Computed values

DFT (LDA) predicts that BaZn2Si (barium zinc silicide) [R-3m, No. 166] has an average volume per atom of 21.9 A^3/atom.

DFT-HSE06 predicts that the Ga-Rh compound GaRh3 [I4/mmm, No. 139] has an average volume per atom of 13.6 A^3/atom.